According to r²SCAN, a (10-11)-oriented D8₈ Mn5Si3 surface (MnSi termination above MnSi and MnSi) has a work function of 4.4 eV.
At the r²SCAN level, a (2 1 1)-oriented alpha-Ca3N2 surface (half a plane of Ca2N2 termination above CaN) shows a work function of 2.5 eV.
According to r²SCAN, a (0 1 2)-oriented Y4PdPt3 surface (space group Pm, no. 6) (PdPt termination above 2 Y) has a work function of 3.4 eV.
According to r²SCAN, a (1 1 2)-oriented UCoGa5 surface (space group P4/mmm, no. 123) (2 Ga termination above UCoGa) has a work function of 4.0 eV.
At the r²SCAN level, the (110) surface of Cu2FeSnSe4 (space group I-42m) (ending in Se over 2 Cu) shows a work function of 5.4 eV.
At the r²SCAN level, the (011) surface of ZrMnIr (space group Imma) (ending in Zr over Ir) shows a work function of 4.1 eV.
According to r²SCAN, a (0001)-oriented ordered Ba0.5Sr0.5GaSi surface (space group P-3m1, no. 164) (Ga termination above Si) has a work function of 4.8 eV.
According to r²SCAN, the (0001) surface plane of stumpflite (PtSb) (Pt termination above Sb) has a work function of 4.6 eV.
According to r²SCAN, the (110) surface of EuAl3(BO3)4 (space group C2) (ending in O over O and Al) has a work function of 6.8 eV.
According to r²SCAN, the (1 0 0) surface plane of Hägg carbide (Fe5C2) (Fe termination above Fe and C) has a work function of 4.2 eV.
According to r2SCAN+rVV10, a (10-11)-oriented CdSnAsP surface (space group R3m, no. 160) (Cd termination above P) has a work function of 4.6 eV.
According to r²SCAN, the (001) surface of Pr3Tl5 (space group Cmcm) (ending in Tl over 2 Pr) has a work function of 3.5 eV.
At the r²SCAN level, a (0 0 1)-oriented CaBe2Ge2-type SrPd2Sb2 surface (Sr termination above Sb) shows a work function of 2.0 eV.
At the r²SCAN level, a (0 1 0)-oriented Mn2CoAl2B2 surface (space group Cmmm, no. 65) (Mn termination above B) shows a work function of 3.6 eV.
According to r²SCAN, a (0 0 1)-oriented Ti2Mo2Ru surface (space group I4/mmm, no. 139) (half a plane of Ru termination above Ti) has a work function of 3.8 eV.
At the r²SCAN level, a (0 0 1)-oriented Ba3Au2In4 surface (space group C2/m, no. 12) (In termination above Ba) shows a work function of 2.4 eV.